First-principles data

indium zirconium telluride (In2ZrTe3) (C2/m, No. 12), (010) face, d_slab = 6.4 Å | r2SCAN | computed bandgap energy: 0.2 eV
platinum palladium sulfide (Pt3PdS8) (R-3m, No. 166), sheet, number of layers: 1 | PBEsol+DMFT | computed bandgap energy: 1.2 eV
Ti4In3 intermetallic, (0001) film, thickness ≈ 12 Å, indexed as {0001} in the underlying hexagonal cell | HISS | computed bandgap energy: 0.0 eV
Ti2V2C3 (C2/m), (010) surface, 7.5 Å film | HSE06 | computed bandgap energy: 0.0 eV